When tetragonal KGaGeS<sub>4</sub> (I-4, #82) (at the lattice parameters of KGaSnS<sub>4</sub>) is calculated with DFT (r2SCAN), the minimum optical phonon frequency ω<sub>min</sub> at the Γ point (imaginary modes negative) is 74.63 cm^-1, the average high-frequency dielectric constant is 4.359, the directionally averaged long-wavelength refractive index is 2.088 and the signed birefringence (n<sub>ε</sub> − n<sub>ω</sub>) is -0.032.

When orthorhombic Ge<sub>7</sub>C (Pmm2, #25) is calculated with hybrid DFT (HSE06), the minimum optical phonon frequency ω<sub>min</sub> at the Γ point (imaginary modes negative) is 73.12 cm^-1.

When hexagonal InFeO<sub>3</sub> (at 12 GPa) is calculated with DFT-PBEsol (remark: not the ground state; doubtful), the minimum optical phonon frequency ω<sub>min</sub> at the Γ point (imaginary modes negative) is 82.86 cm^-1.

When cubic Ba<sub>3</sub>MgO (Pm-3m, #221) (+2% biaxial strain parallel to (001)) is calculated with DFT-PBEsol, the minimum optical phonon frequency ω<sub>min</sub> at the Γ point (imaginary modes negative) is -51.68 cm^-1.

We ran DFT (r2SCAN) on monoclinic Ga<sub>2</sub>S<sub>3</sub> (at 4 GPa) and found that its minimum optical phonon frequency ω<sub>min</sub> at the Γ point (imaginary modes negative) is 72.60 cm^-1, its average high-frequency dielectric constant is 5.808 and its directionally averaged long-wavelength refractive index is 2.410. Measurements on Ga2S3 (γ, F-43m) at ambient pressure find an electronic permittivity of 5.8 (298 K, infrared reflectivity).

We ran rVV10 on rhombohedral ordered LaGa<sub>0.5</sub>Al<sub>0.5</sub> (R3m, #160) and found that its minimum optical phonon frequency ω<sub>min</sub> at the Γ point (imaginary modes negative) is 91.51 cm^-1.

When tetragonal RhAu (I4<sub>1</sub>/amd, #141) (at the lattice parameters of RhPt) is calculated with DFT-PBEsol, the minimum optical phonon frequency ω<sub>min</sub> at the Γ point (imaginary modes negative) is 147.4 cm^-1.

When Cd2SnSiP4 (I-4) (-1.2% biaxial strain in the (110) plane) is calculated with DFT (r2SCAN), the minimum optical phonon frequency ω<sub>min</sub> at the Γ point (imaginary modes negative) is 62.23 cm^-1, the average high-frequency dielectric constant is 10.03 and the directionally averaged long-wavelength refractive index is 3.168.

When trigonal In<sub>3</sub>Al<sub>3</sub>P<sub>2</sub>Sb<sub>4</sub> (P3m1, #156) (at 1.5 GPa) is calculated with DFT-PBEsol, the minimum optical phonon frequency ω<sub>min</sub> at the Γ point (imaginary modes negative) is 26.05 cm^-1.

When tetragonal Sr<sub>2</sub>PtH<sub>4</sub> (I4/mmm, #139) (+1% biaxial strain parallel to (001)) is calculated with DFT (r2SCAN), the minimum optical phonon frequency ω<sub>min</sub> at the Γ point (imaginary modes negative) is 80.95 cm^-1.

We ran DFT (r2SCAN) on rhombohedral Pd<sub>2</sub>Ag<sub>3</sub> (R-3m, #166) and found that its minimum optical phonon frequency ω<sub>min</sub> at the Γ point (imaginary modes negative) is 46.22 cm^-1.

When monoclinic Cs<sub>2</sub>Ga<sub>2</sub>SeTe<sub>3</sub> (C2, #5) is calculated with DFT-PBEsol, the minimum optical phonon frequency ω<sub>min</sub> at the Γ point (imaginary modes negative) is 27.10 cm^-1, the average high-frequency dielectric constant is 6.784 and the directionally averaged long-wavelength refractive index is 2.605.

When MgBeZn2Se4 (R3m) (on the lattice of MgBeZn2S4) is calculated with hybrid DFT (HSE06), the minimum optical phonon frequency ω<sub>min</sub> at the Γ point (imaginary modes negative) is 18.48 cm^-1.

When cubic LiLuNiSn (F-43m, #216) is calculated with SG4, the minimum optical phonon frequency ω<sub>min</sub> at the Γ point (imaginary modes negative) is 149.9 cm^-1.

When IrGaGe (F-43m) (on the lattice of CoGaGe) is calculated with HISS, the minimum optical phonon frequency ω<sub>min</sub> at the Γ point (imaginary modes negative) is 248.2 cm^-1.

When hexagonal Ag<sub>5</sub>Sn (P-62m, #189) (+2% (0001) biaxial strain, out-of-plane dimension fixed) is calculated with PET-OMat-S (machine-learned potential), the minimum optical phonon frequency ω<sub>min</sub> at the Γ point (imaginary modes negative) is 47.19 cm^-1.

We ran DFT-PBEsol on frankdicksonite (BaF<sub>2</sub>) (-2% biaxial strain parallel to (001)) and found that its minimum optical phonon frequency ω<sub>min</sub> at the Γ point (imaginary modes negative) is 191.3 cm^-1, its average lattice thermal conductivity at 300 K is 8.753 W m-1 K-1, its basal-plane (⊥ c) lattice thermal conductivity at T = 300 K is 8.609 W m-1 K-1, its c-axis component of the lattice thermal conductivity tensor at 300 K is 9.040 W m-1 K-1 and its Tr(κ<sub>L</sub>)/3 at 300 K with zero isotopic mass variance is 8.780 W m-1 K-1. Experiment gives unstrained BaF2 (Fm-3m) a thermal conductivity of 0.109 W/(cm K) (single crystal, 305 K). Experiment gives unstrained BaF2 (fluorite, Fm-3m) a thermal conductivity of 0.12 W/(cm K) (single crystal, 273 K).

We ran DFT-PBEsol on monoclinic Zr<sub>2</sub>CoSi<sub>2</sub> (C2/m, #12) and found that its minimum optical phonon frequency ω<sub>min</sub> at the Γ point (imaginary modes negative) is 121.1 cm^-1.

When monoclinic LiHgBr<sub>3</sub> (C2/m, #12) is calculated with HSE06+D3(BJ), the minimum optical phonon frequency ω<sub>min</sub> at the Γ point (imaginary modes negative) is 16.09 cm^-1.

We ran DFT (r2SCAN) on rhombohedral Mg<sub>2</sub>Zn<sub>5</sub>S<sub>7</sub> (R3m, #160) and found that its minimum optical phonon frequency ω<sub>min</sub> at the Γ point (imaginary modes negative) is 34.70 cm^-1, its average lattice thermal conductivity at 300 K is 16.26 W m-1 K-1, its basal-plane (⊥ c) lattice thermal conductivity at T = 300 K is 18.86 W m-1 K-1, its c-axis component of the lattice thermal conductivity tensor at 300 K is 11.06 W m-1 K-1 and its Tr(κ<sub>L</sub>)/3 at 300 K with zero isotopic mass variance is 17.05 W m-1 K-1.

When rhombohedral Cs<sub>2</sub>AgI (R3m, #160) is calculated with DFT-PBEsol, the minimum optical phonon frequency ω<sub>min</sub> at the Γ point (imaginary modes negative) is 40.08 cm^-1, the average high-frequency dielectric constant is 3.759 and the directionally averaged long-wavelength refractive index is 1.939.

We ran SevenNet-l3i5 (machine-learned potential) on tetragonal LaBiO<sub>4</sub> (I4<sub>1</sub>/a, #88) and found that its minimum optical phonon frequency ω<sub>min</sub> at the Γ point (imaginary modes negative) is 56.75 cm^-1.

When trigonal Ru<sub>3</sub>Ge<sub>2</sub> (P-3m1, #164) is calculated with PET-MAD-S 1.6 (machine-learned potential), the minimum optical phonon frequency ω<sub>min</sub> at the Γ point (imaginary modes negative) is 109.7 cm^-1.

When tetragonal MgAg<sub>2</sub>SiSe<sub>4</sub> (I-42m, #121) (uniaxially strained by -1.5% along [001]) is calculated with PET-MAD-S 1.6 (machine-learned potential), the minimum optical phonon frequency ω<sub>min</sub> at the Γ point (imaginary modes negative) is 43.81 cm^-1.

We ran PET-OMAD-S (machine-learned potential) on YIn2AlN4 (Pm) and found that its minimum optical phonon frequency ω<sub>min</sub> at the Γ point (imaginary modes negative) is 83.73 cm^-1.

We ran DFT (r2SCAN) on tetragonal HgCdSn<sub>2</sub>Sb<sub>4</sub> (I-4, #82) and found that its minimum optical phonon frequency ω<sub>min</sub> at the Γ point (imaginary modes negative) is 26.66 cm^-1.

We ran DFT (r2SCAN) on rhombohedral Ca<sub>3</sub>Ta<sub>2</sub>O<sub>8</sub> (R-3m, #166) and found that its minimum optical phonon frequency ω<sub>min</sub> at the Γ point (imaginary modes negative) is -85.55 cm^-1, its average high-frequency dielectric constant is 3.405, its directionally averaged long-wavelength refractive index is 1.845 and its signed birefringence (n<sub>ε</sub> − n<sub>ω</sub>) is 0.039.

We ran SevenNet-l3i5 (machine-learned potential) on tetragonal K<sub>5</sub>AgO<sub>2</sub>S (P4/mmm, #123) (at the lattice parameters of K<sub>5</sub>AuO<sub>2</sub>S) and found that its minimum optical phonon frequency ω<sub>min</sub> at the Γ point (imaginary modes negative) is 27.91 cm^-1.

When HfZr3Cu2 (P4mm) (on the lattice of HfZr3Au2) is calculated with PET-OMAD-S (machine-learned potential), the minimum optical phonon frequency ω<sub>min</sub> at the Γ point (imaginary modes negative) is 58.54 cm^-1.

When rock-salt CdS (Fm-3m) (+1% biaxial strain in the (110) plane, other dimensions held) is calculated with HISS, the minimum optical phonon frequency ω<sub>min</sub> at the Γ point (imaginary modes negative) is 104.0 cm^-1.

When orthorhombic Ta<sub>5</sub>Ru (Cmmm, #65) (uniaxial [100] strain of +4.5%, laterally clamped) is calculated with PET-OMat-S (machine-learned potential), the minimum optical phonon frequency ω<sub>min</sub> at the Γ point (imaginary modes negative) is 95.41 cm^-1.

When tetragonal TiZn<sub>2</sub>Sb (I-4m2, #119) is calculated with DFT-PBEsol, the minimum optical phonon frequency ω<sub>min</sub> at the Γ point (imaginary modes negative) is 92.33 cm^-1, the phonon-limited basal-plane resistivity at 300 K is 21.56 uOhm cm, the phonon contribution to the c-axis resistivity at 300 K is 31.68 uOhm cm, the λ is 0.285 and the electronic mean free path at T = 300 K is 7.074 nm.